First-principles data

Task: estimate the PBEsol result for Hg5SSeTe3 in R3m (-1.6% equibiaxial strain in (0001)).
Answer: strain-induced change in total energy 3.970 meV atom⁻¹ and average in-plane normal stress (+ tensile, − compressive) -1.253 GPa